Calculated properties

PBEsol on rescaled r2SCAN geometries run on Ge (Fd-3m), cleavage through a sheet of P on Ge sites in the (111) plane, 1.79 P per nm² or 1 per 4 primitive cells of the plane, neutral cell, cut between atomic planes 2.46 Å apart (remark: not checked against measurements; less certain, as the guest may lift the face's reconstruction) finished: segregation energy per P atom from the bulk to the relaxed fracture surface (negative for an embrittler) = -0.89 eV, relative change in relaxed cleavage energy compared with the pristine crystal = -12.1 %, relaxed cleavage energy (sum over both faces) = 1.87 J/m2
HSE06 on r2SCAN geometries run on amorphous InGaZnO_x (In/Ga/Zn molar ratio 2/1/3), In atom (bonded to 6 O; 2.68 Å from the defect) at interstitial H (charge +1; as a hydroxyl; nearest metals In at 2.7 Å, In at 2.8 Å, Zn at 2.8 Å, Zn at 2.8 Å and Ga at 3.1 Å) (remark: such values missed their lab check, which had only other elements; a learned potential made the glass; includes a lasting rearrangement of the glass) finished: ¹¹⁵In quadrupolar coupling constant C_Q = 78 MHz
r2SCAN ΔSCF on r2SCAN+rVV10 geometries run on (111) face of silicon in which each topmost atom carries one CH₃, N atom (in N2O; bonded to N and O) of reacted N2O (turned into CH3N2O (with CH3 from the slab, on Si)), coverage 0.87 per nm² (remark: not checked against measurements; other products may be lower; less sure, as electrons probably drifted into a level that the hole pulls down) finished: core-level N 1s binding-energy shift (relative to N bonded to N and O in gaseous N2O) = -7.90 eV, final-state (screening) part of the N 1s shift (relative to N bonded to N and O in gaseous N2O) = -4.53 eV
ωB97M-V/SMD//B3LYP-D4 run on aqueous HO₂⁻ etch step that breaks the Ta-O bond of the Ta₂O₅ model cluster TaO(OH)₂-OTaO(OH)₂ but not the etchant's O-O bond, 3 further explicit waters, etchant at 1 mol/L, a path on which the metal first binds the new group (remark: this method missed its lab check; the metal has fewer neighbors than in many solids, so may react far more easily than its film; the metal may hold too few waters; ωB97M-V's barriers on metals are below measured ones; forms with a further bridge, which can be much lower, were left out) finished: ΔG‡ at 25 °C (maximum rise in G from the reactants or any prior minimum) = 69.3 kJ/mol, log10 of the pseudo-first-order Eyring rate constant per bond in s⁻¹ at 25 °C and 1 mol/L etchant = 0.7
harmonic transition-state theory on RPBE//rev-vdW-DF2 run on the reaction Ir(MeCp)(chd)* → Ir(cyclo[C(CH2)CHCHCHCH])(chd)* + H* on Ir(111) precovered with 5.6 CO per nm², 1.61 nm² cell, chd: 1,3-cyclohexadiene (remark: includes a transfer of charge that depends on the cell, and is probably overstated; may be too fast, as any rise to the separated fragments isn't counted; the reactant is unbound in this method, so this means little) finished: log10 k_f(200 °C) in s⁻¹ = 1.6, log10 k_f(300 °C) in s⁻¹ = 3.4, log10 k_f(400 °C) in s⁻¹ = 4.8
r2SCAN+rVV10//rev-vdW-DF2 run on HCOOH* → HCO* + OH* on N(CH₃)₂/Mo(110) (N(CH₃)₂ precoverage = 2.7 nm⁻²), 1.12 nm² cell (remark: the same calculation in rev-vdW-DF2 missed its lab check on clean surfaces' barriers; any barrier to entering the layer is left out) finished: transition-state energy relative to the gas-phase reactant = -1.64 eV
LAK on r2SCAN geometries run on amorphous In-Ga-Zn oxide (In:Ga:Zn = 2:3:1), H atom (neighbours Ga at 1.64 Å (which has 3 O), In at 1.93 Å (4 O); nearest O at 2.73 and 2.73 Å) at an O vacancy holding two H (charge +2; as one H on metal and a hydroxyl; the missing O was bonded to 1 In and 2 Ga; nearest metals Ga at 1.9 Å, In at 1.9 Å, Ga at 3.1 Å, Ga at 3.2 Å and Ga at 3.6 Å) (remark: such values missed their lab check, which had only other elements; a learned potential made the glass; includes a lasting rearrangement of the glass) finished: ²H C_Q = 0.078 MHz, quadrupolar asymmetry = 0.23
r2SCAN + T-matrix and Boltzmann transport run on corundum-type Ga₂O₃, fluorine in an interstitial position, charge -1, no free-carrier scattering, 1e20 defects/cm³, averaged over directions (remark: this method missed its lab check on dopants that give free carriers; the defect's scattering is probably a little low) finished: lattice thermal conductivity κ_L at 200 K = 25.0 W m⁻¹ K⁻¹, lattice thermal conductivity κ_L at 400 K = 11.1 W m⁻¹ K⁻¹, lattice thermal conductivity κ_L at 600 K = 7.30 W m⁻¹ K⁻¹
HISS run on interface-adjacent O vacancy for o-HfO₂(100) on a-SiO₂, 3.0 Å into the orthorhombic HfO2 from interface 1, at a site bonded to 4 Hf (remark: one site in one model; the same calculation in HSE06 missed its lab check) finished: U_eff = E(q+1) + E(q−1) − 2E(q) at q = +1 = 0.12 eV, U_eff = E(q+1) + E(q−1) − 2E(q) at q = 0 = 1.38 eV, U_eff = E(q+1) + E(q−1) − 2E(q) at q = -1 = -0.12 eV
r2SCAN ΔSCF on r2SCAN+rVV10 geometries run on TiO₂(101) (anatase, clean surface), surface Ti atom (bonded to 5 O, and to O of the adsorbate; 0.9 Å below the adsorbate-free surface's top heavy atom; one of 2 alike) beside intact adsorbed Mo(CO)6, coverage 0.86 per nm² (remark: its lab check passed, but had no case like this; its calibration, in a metal, may not carry over; less sure, as electrons probably drifted into a level that the hole pulls down; less sure for a transition metal in a compound) finished: binding energy E_b of the titanium 2p3/2 level with respect to the vacuum level of the surface without adsorbates (calibrated to one measured line) = 463.26 eV
r2SCAN+rVV10 run on bare (0001)-oriented Ru, gain peak (mostly the bend of CH bonded to two C and O) in the infrared difference spectrum (after less before, reacting groups only, field normal to the surface, 20 cm-1 line width) of the step AlMe2(OiPr) → AlMe(OiPr)* + Me*, 1.0 nm² cell (remark: such values missed their lab check in r2SCAN+rVV10; the product may have lower forms) finished: harmonic vibrational wavenumber ν̃ = 1344 cm⁻¹
rev-vdW-DF2 run on Ti on W's site in free-standing monolayer WSe2 (2H) under 2% biaxial tension finished: charge state with the lowest formation energy at midgap E_F = -1 e
TASK on r2SCAN geometries run on AlAs (space group F-43m) doped with Be to 1.4×10²¹ cm⁻³ (6.25% substitution of Al), periodic array of neutral dopants, at the undoped r2SCAN lattice, no spin-orbit coupling (remark: the same calculation in HSE06 missed its lab check) finished: calculated change in the gap between the host-like VBM and CBM on doping = -0.025 eV
r2SCAN+rVV10 run on single Zn atom adsorbed on Ag(100) finished: nearest-neighbor Ag distance at the saddle point of the minimum-barrier hop = 2.57 Å, height above the topmost atom of the clean surface at the saddle point of the lowest-barrier hop = 2.13 Å, q_Bader at the saddle point of the easiest hop = 0.13 e, adatom spin moment magnitude (Hirshfeld) at the lowest-barrier hopping saddle point = 0.00 μ_B
HISS run on interface-adjacent O vacancy for o-Hf₀.₅Zr₀.₅O₂(100) on a-Al₂O₃, 5.1 Å into the amorphous Al2O3 from interface 2, at a site bonded to 3 Al (remark: one site in one model; a metastable level in HSE06; the same calculation in HSE06 missed its lab check) finished: defect charge transition energy (+1/0) above the valence band edge of orthorhombic Hf₀.₅Zr₀.₅O₂ = 3.94 eV
PBEsol on HSE06 geometries run on ordered Hf₀.₅Zr₀.₅O₂ (Pc), complex of an yttrium dopant on a zirconium site and a fluorine dopant on an oxygen site, polar orthorhombic phase, Hf and Zr in alternate (001) planes, charge +1, spin 1/2, on the O site with 1 Hf and 2 Zr at a mean 2.11 Å, about C1 symmetry, nucleus: O with 2 Hf at 2.12 to 2.17 Å, 1 Y at 2.37 Å and 1 O at 2.39 Å, with the most spin (remark: a lower, rearranged state exists) finished: isotropic ¹⁷O hyperfine constant A_iso = -25.1 MHz, ¹⁷O anisotropic HFCC A_aniso (A∥ = A_iso + 2A_aniso) = -71.4 MHz, nuclear quadrupole coupling constant of ¹⁷O = -7.07 MHz, local spin population from Voronoi analysis = 0.472 electrons
PBE0-D3(BJ)//ωB97X-D3(BJ) run on gas-phase dissociative electron attachment e⁻ + TiCl₃(hfac) → TiCl₃ + hfac⁻, hfac: hexafluoroacetylacetonato (remark: not checked against measurements) finished: thermochemical threshold E_th(0 K) = -0.30 eV
HSE06 hybrid DFT run on monoclinic HfO2 (P21/c), Sc on Hf's site next to W on Hf's site, in its lowest form at each charge (remark: the supercell may bias an open shell's anisotropy; not checked against measurements) finished: ε(0/-1) − E_VBM at ΔV/V = -1.5% (hydrostatic) = 3.773 eV, ε(0/-1) − E_VBM at ΔV/V = +1.5% (hydrostatic) = 3.680 eV, ε(0/-1) − E_VBM at -2% biaxial (001) strain = 3.920 eV, ε(0/-1) − E_VBM at +2% biaxial (001) strain = 3.575 eV, (0/-1) charge transition level above the VBM at -1% strain under uniaxial stress along [100] = 3.778 eV, (0/-1) charge transition level above the VBM at +1% strain under uniaxial stress along [100] = 3.658 eV
GGA-PBEsol run on α-cristobalite SiO₂(101) slab bearing 4.9 single silanols (≡Si-OH) per square nanometer of surface, band of the bend of OH bonded to Hf (the lower in wavenumber of 2 such; one mode per cell) at the reacting site after the step O-Hf(C5H5)(OH)2* + H2O → O-Hf(OH)3* + CpH (earlier: HfCp(NMe2)3 binds at O-H and loses NMe2 as HNMe2, then H2O replaces the grafted group's NMe2 with OH, releasing HNMe2 (twice)), 1.6 nm² cell (remark: not checked against measurements; the product may have lower forms) finished: IR intensity per cell with the field normal to the surface = 11 km/mol
r2SCAN meta-GGA run on GaAs (F-43m), Mn on Ga's site at the As core of the Lomer edge dislocation, Burgers vector 1/2⟨110⟩, line along ⟨110⟩, glide plane (001), core structure: 5/7 ring, one defect per 16.0 Å of line (remark: the crystal between the cell's cores is strongly sheared) finished: Mn nearest-neighbour distance at the dislocation core (q = -1) = 2.57 Å, q_Löwdin(Mn) at the dislocation core, defect charge q = -1 = 1.10 e, Hirshfeld magnetic moment of Mn at the dislocation core in charge state -1 = 4.53 μ_B, lowest-energy site to core center distance (q = -1) = 3.2 Å, excess Voronoi volume of its most stable site in the clean dislocation core, for charge state -1 = 18.9 %
r2SCAN+rVV10 run on previously adsorbate-free (111) face of Cu₂O loaded with 7.3 HBr per square nanometer, 1.24 nm² cell (remark: a rebuilt layer, which a real surface needn't reach) finished: mean Bader charge of lifted surface O bonded to 2 H from the added atoms, before modification = -1.08 e, mean net Bader charge after modification, lifted surface O atoms bonded to 2 added H atoms = -1.18 e, mean intact O–Cu back-bond length prior to modification for a raised surface O atom that binds 2 added H = 1.802 Å, average length of the remaining back bonds to Cu on the modified surface, for lifted surface O binding 2 added H = 2.127 Å
PBEsol on HSE06 geometries run on C (Fd-3m), O on C's site next to O on C's site, charge -1, spin 1/2, about Cs symmetry, nucleus: C with 4 C at 1.48 to 1.55 Å, 1.48 Å from the atom with the most spin, mean of 2 alike finished: A_iso(¹³C) = -13.5 MHz, dipolar part of the ¹³C hyperfine interaction, (A∥ − A_iso)/2 = 1.01 MHz, local spin population from Voronoi analysis = 0.003 electrons
r2SCAN+rVV10//rev-vdW-DF2 run on reaction Ti(CH3)(NH3)Cp2* → Ti(NH3)Cp2* + CH3* on N/Ti-terminated TiN(100) (remark: this method puts whole depositions too far uphill) finished: ΔE of reaction with adsorbates at infinite separation = -0.17 eV
PBEsol on r2SCAN geometries run on cubic Sc-Al compound ScAl (Pm3̄m), vacancy-mediated migration of germanium, on Al's site, paired with a vacancy of Al, rich limits set by the pure elements or spontaneous vacancies, ignoring other compounds (remark: the same calculation in r2SCAN missed its lab check; the whole cell distorts, so it may depend on the cell's size; an upper bound; diffusion in real samples may be far faster) finished: diffusion activation energy at the equilibrium vacancy concentration under Sc-rich conditions = 2.93 eV, diffusion activation energy at the equilibrium vacancy concentration under Al-rich conditions = 3.87 eV
HSE06 ΔSCF on r2SCAN+rVV10 geometries run on hydroxylated monoclinic ZrO2(001), with 7.5 bridging OH per nm², surface Zr atom (bonded to 6 O, and to Cl of the adsorbate; 1.1 Å below the adsorbate-free surface's top heavy atom) beside the adsorbed product of the step O-H* + AlCl3 → O-AlCl2* + HCl, coverage 0.93 per nm² (remark: its lab check passed, but had no case like this; the product may have lower forms; less sure for a transition metal in a compound) finished: Zr 3d5/2 chemical shift referenced to the substrate's own Zr 3d5/2 line = -0.01 eV
optB88-vdW//rev-vdW-DF2 run on HF(ads) → F(ads) + H(ads) on Si-terminated HfSi(210) in the b < c < a axis setting (remark: not checked against measurements) finished: ΔE of reaction with adsorbates at infinite separation = -1.45 eV
G0W0@ωB97X-D3(BJ)//ωB97X-D3(BJ) run on gaseous Si(nPr)(OMe)2, name: dimethoxo(propyl)silicon (remark: not checked against measurements) finished: binding energy of occupied level 7 counted down from the HOMO, degenerate levels counted once = 12.1 eV, binding energy of occupied level 8 counted down from the HOMO, degenerate levels counted once = 12.3 eV, binding energy of occupied level 9 counted down from the HOMO, degenerate levels counted once = 12.4 eV, binding energy of occupied level 10 counted down from the HOMO, degenerate levels counted once = 12.8 eV, binding energy of occupied level 11 counted down from the HOMO, degenerate levels counted once = 13.7 eV, binding energy of occupied level 12 counted down from the HOMO, degenerate levels counted once = 13.7 eV
HSE06 hybrid DFT run on Ni adsorbed on free-standing monolayer 1T-PtS₂ (remark: at one charge the adatom has sunk in, nearly as a split interstitial; the same atoms are lower as another defect; such values missed their lab check) finished: ε(0/-1) − E_v = 2.15 eV, E_c − ε(0/-1) = 0.54 eV, charge-state transition energy E(0/-1) on the absolute vacuum scale = -4.87 eV
HISS run on hexagonal GaN, complex of a gallium vacancy defect and a beryllium dopant on a gallium site, net spin 1 μB at charge +1 and 0 μB at charge 0, in a metastable form at charge 0 (remark: the same atoms are lower as another defect; this method missed its lab check) finished: ε(+1/0) − E_v = 2.19 eV, E_c − ε(+1/0) = 1.87 eV
r2SCAN ΔSCF run on corundum (Al₂O₃), complex of an yttrium dopant on an aluminum site and a magnesium dopant on an aluminum site, charge -1, atom: Y with 6 O at 2.04 to 2.31 Å, part of the defect (remark: such values missed their lab check, which had only other elements) finished: Y 3d core-level shift with respect to Y_Al in the 0 charge state = -0.53 eV, initial-state contribution to the Y 3d core-level shift relative to substitutional Y on the Al site in charge state 0 = -0.55 eV, final-state contribution to the Y 3d core-level shift relative to Y on the Al site in charge state 0 = 0.02 eV
PBEsol on HSE06 geometries run on 4H-CSi, ruthenium in an interstitial position, 4H polytype, charge -1, spin 1/2, about C1 symmetry, nucleus: Ru with 4 C at 2.00 to 2.17 Å and 6 Si at 2.16 to 2.48 Å, part of the defect and with the most spin (remark: not checked against measurements) finished: ¹⁰¹Ru nuclear quadrupole coupling constant e²qQ/h = 92.4 MHz
ωB97M-V/C-PCM//B3LYP-D4 with no outer waters run on the aqueous equilibrium [B(C2H3O2)(OH)2] + C2H4O2 ⇌ [B(C2H3O2)2(OH)(H2O)], ligand, in any protonation state: acetate (remark: not checked against measurements, and ωB97M-V/SMD's mean absolute error on binding constants is 9.3 log units) finished: log K value for the reaction at 25 °C = -7.5